We ran r²SCAN+rVV10 on rev-vdW-DF2 geometries on an ordered monolayer of the phosphonic acid C12H11O3P (R-PO(OH)2 → RPO3H* + ½ H2, R = biphenyl-4-yl) on bare Pt(111) (3.75 molecules per nm², 1 per cell) (remark: this kind of calculation missed its lab check; such changes were mostly too negative) and found that its ΔΦ is -2.01 eV. When an ordered monolayer of the phosphonic acid C4H11O3P (R-PO(OH)2 → RPO3* + H2, R = butyl) on bare Au(111) (3.92 molecules per nm², 2 per cell) is calculated with r²SCAN+rVV10 on rev-vdW-DF2 geometries (remark: this kind of calculation missed its lab check; such changes were mostly too negative; without the herringbone reconstruction), the ΔΦ is 0.29 eV. When an ordered monolayer of the alcohol C12H26O (R-OH → RO* + ½ H2, R = dodecyl) on clean Cu(100) (5.26 molecules per nm², 2 per cell) is calculated with optB88-vdW on rev-vdW-DF2 geometries (remark: this kind of calculation missed its lab check; such changes were mostly too negative; noisy by about 0.05 eV), the ΔΦ is -1.17 eV. We ran BEEF-vdW on rev-vdW-DF2 geometries on an ordered monolayer of the alkyne C6H10 (Ge-H* + R-C≡CH → Ge-CH=CHR*, R = butyl) on H-passivated Ge(111) surface with one H per top-layer Ge (4.81 molecules per nm², 2 per cell) (remark: this kind of calculation missed its lab check; such changes were mostly too negative) and found that its work function shift relative to the uncoated surface, from the vacuum potential step in the absence of band bending is -1.07 eV. We ran rev-vdW-DF2 on an ordered monolayer of the phosphonic acid C11H25O3P (R-PO(OH)2 → RPO3H* + H*, R = undecyl, H* on a surface anion) on bare w-ZnO(10-10) (3.98 molecules per nm², 2 per cell) (remark: this kind of calculation missed its lab check; such changes were mostly too negative; a proton has passed between the heads, so the equation gives their average form) and found that its work function shift relative to the uncoated surface, from the vacuum potential step in the absence of band bending is -0.28 eV. When an ordered monolayer of the thiol C6H6S (R-SH → RS* + H*, R = phenyl, H* on a surface anion) on bare RuO₂(110) surface (3.4 molecules per nm², 2 per cell) is calculated with r²SCAN+rVV10 on rev-vdW-DF2 geometries (remark: this kind of calculation missed its lab check; r2SCAN+rVV10's magnetism here may be an artefact; such changes were mostly too negative; without spin, though the layer may be magnetic), the ΔΦ is -1.22 eV. We ran r²SCAN+rVV10 on rev-vdW-DF2 geometries on an ordered monolayer of the carboxylic acid C12H25NO2 (R-COOH → RCOO* + H*, R = 11-aminoundecyl, H* on a surface anion) on clean rutile TiO₂(110) (3.49 molecules per nm², 2 per cell) (remark: this kind of calculation missed its lab check; sensitive to the slab's thickness; such changes were mostly too negative; protons moved, so the layer isn't quite the equation's product) and found that its work function shift relative to the uncoated surface, from the vacuum potential step in the absence of band bending is -2.54 eV. When an ordered monolayer of the thiol C12H23F3S (R-SH → RS* + ½ H2, R = 12,12,12-trifluorododecyl) on clean Ag(111) (4.63 molecules per nm², 1 per cell) is calculated with optB88-vdW on rev-vdW-DF2 geometries (remark: this kind of calculation missed its lab check; without the metal adatoms that real thiolates bind; such changes were mostly too negative; noisy by about 0.05 eV), the ΔΦ is 0.63 eV. We ran optB88-vdW on rev-vdW-DF2 geometries on an ordered monolayer of the sulfonic acid C6H6O3S (R-SO3H → RSO3* + H*, R = phenyl, H* on a surface anion) on bare rutile GeO2(110) (4.2 molecules per nm², 3 per cell) (remark: this kind of calculation missed its lab check; sensitive to the slab's thickness; such changes were mostly too negative; not every molecule is bonded to the surface; protons moved, so the layer isn't quite the equation's product) and found that its work function shift relative to the uncoated surface, from the vacuum potential step in the absence of band bending is -2.60 eV. When an ordered monolayer of the carboxylic acid C7H5F9O2 (R-COOH → RCOO* + ½ H2, R = 1H,1H,2H,2H-perfluorohexyl) on clean Rh(111) (2.3 molecules per nm², 1 per cell) is calculated with BEEF-vdW on rev-vdW-DF2 geometries (remark: this kind of calculation missed its lab check; such changes were mostly too negative), the ΔΦ is -0.58 eV. When an ordered monolayer of the carboxylic acid C13H10O2 (R-COOH → RCOO* + ½ H2, R = biphenyl-4-yl) on clean Ir(111) (5.24 molecules per nm², 2 per cell) is calculated with optB88-vdW on rev-vdW-DF2 geometries (remark: this kind of calculation missed its lab check; such changes were mostly too negative; noisy by about 0.05 eV), the ΔΦ is -2.46 eV. We ran rev-vdW-DF2 on an ordered monolayer of the phosphonic acid C6H7O3P (R-PO(OH)2 → RPO3H* + ½ H2, R = phenyl) on clean β-Mo₂N(001) (3.69 molecules per nm², 2 per cell) (remark: this kind of calculation missed its lab check; r2SCAN+rVV10's magnetism here may be an artefact; such changes were mostly too negative; protons moved, so the layer isn't quite the equation's product) and found that its ΔΦ is -1.34 eV. We ran BEEF-vdW on rev-vdW-DF2 geometries on an ordered monolayer of the sulfonic acid C4H10O3S (R-SO3H → RSO3* + H*, R = butyl, H* on a surface anion) on clean rutile SnO₂(110) (4.66 molecules per nm², 2 per cell) (remark: this kind of calculation missed its lab check; sensitive to the slab's thickness; such changes were mostly too negative; not every molecule is bonded to the surface) and found that its work function shift relative to the uncoated surface, from the vacuum potential step in the absence of band bending is -0.54 eV. We ran r²SCAN+rVV10 on rev-vdW-DF2 geometries on an ordered monolayer of the phosphonic acid C12H27O3P (R-PO(OH)2 → RPO3H* + ½ H2, R = dodecyl) on clean Pd(111) (5.09 molecules per nm², 1 per cell) (remark: this kind of calculation missed its lab check; r2SCAN+rVV10's magnetism here may be an artefact; such changes were mostly too negative) and found that its ΔΦ is -1.55 eV. When an ordered monolayer of the silanetriol C10H7F17O3Si (O-H* + R-Si(OH)3 → O-Si(OH)2R* + H2O, R = 1H,1H,2H,2H-perfluorodecyl) on 4H-SiC(0001):OH, with a 1:1 ratio of OH to top-layer Si atoms (3.05 molecules per nm², 1 per cell) is calculated with r²SCAN+rVV10 on rev-vdW-DF2 geometries (remark: this kind of calculation missed its lab check; on the hexagonally stacked one of this polytype's two terraces; such changes were mostly too negative; the silanes aren't cross-linked; the uncoated slab has two close forms, which differ in work function; the reference surface relaxed to a lower form), the work function shift relative to the uncoated surface, from the vacuum potential step in the absence of band bending is 1.11 eV. We ran r²SCAN+rVV10 on rev-vdW-DF2 geometries on an ordered monolayer of the phosphonic acid C12H27O3P (R-PO(OH)2 → RPO3H* + H*, R = dodecyl, H* on a surface anion) on clean β-Ga₂O₃(010) (2.91 molecules per nm², 2 per cell) (remark: this kind of calculation missed its lab check; such changes were mostly too negative; protons moved, so the layer isn't quite the equation's product; includes a rearrangement of the surface) and found that its work function shift relative to the uncoated surface, from the vacuum potential step in the absence of band bending is -0.84 eV.